WAlO4 [#12], temperature: 300, grain: 20 by r2SCAN+U => r²SCAN+U Boltzmann transport lattice thermal conductivity κ_lat along [001] at 300 K 26.91 W m-1 K-1
TiPt3O8 [#2], temperature: 300, grain: 50 by r2SCAN+U => r²SCAN+U Boltzmann transport lattice thermal conductivity κ_lat along [001] at 300 K 47.19 W m-1 K-1, normalised phonon thermal conductivity κ_ph/κ_ph,bulk at grain size d = 50 nm and T = 300 K (r2SCAN+U) 27 %
TiPtO4 [#109], temperature: 300 by r2SCAN+U => r²SCAN+U Boltzmann transport lattice thermal conductivity κ_lat along [001] at 300 K 21.10 W m-1 K-1
MoSnO2F6 [#38], temperature: 300 by r2SCAN+U+rVV10 => r²SCAN+U Boltzmann transport lattice thermal conductivity κ_lat along [001] at 300 K 5.99 W m-1 K-1
Ta3TiCu3O11 [#9], temperature: 300 by r2SCAN+U => r²SCAN+U Boltzmann transport lattice thermal conductivity κ_lat along [001] at 300 K 1.77 W m-1 K-1